DFT results

PBEsol predicts that Hf impurity in the Σ5 (001) twist GB of bcc Mo (0.99 nm² per solute atom) (remark: the same calculation in r2SCAN missed its lab check) has a minimum segregation energy over all sites, relative to a substitutional site in bulk Mo (negative if bound) of -0.39 eV.